Crystal  Space group  Functional  Average bond length from La to its 8 closest atoms [Å]  Average bond length from Y to its 8 closest atoms [Å]
monoclinic Ni4YLa3O10  Pm, no. 6  HSE06  2.517  2.453